Simulation summary

chalcopyrite cadmium tin arsenide (space group I$\bar{4}$2d); the RPA on a second structure type (on r2SCAN's orbitals); E$_{rel}$ (α-NaFeO$_2$ type, RPA): 162 meV/atom; unsigned energy difference vs. the polymorph isostructural with α-NaFeO$_2$ (RPA): 162 meV/atom
chalcopyrite CuInSe2 (space group I-42d); the RPA on a second structure type (on r2SCAN's orbitals); E$_{rel}$ (α-NaFeO$_2$ type, RPA): 148 meV/atom; unsigned energy difference vs. the polymorph isostructural with α-NaFeO$_2$ (RPA): 148 meV/atom
chalcopyrite-type zinc germanium phosphide; the RPA on a second structure type (on r2SCAN's orbitals); E$_{rel}$ (α-NaFeO$_2$ type, RPA): 414 meV/atom; unsigned energy difference vs. the polymorph isostructural with α-NaFeO$_2$ (RPA): 414 meV/atom
GeIn$_2$Se (space group I$\bar{4}$2d); the RPA on a second structure type (on r2SCAN's orbitals); E$_{rel}$ (α-NaFeO$_2$ type, RPA): 123 meV/atom; unsigned energy difference vs. the polymorph isostructural with α-NaFeO$_2$ (RPA): 123 meV/atom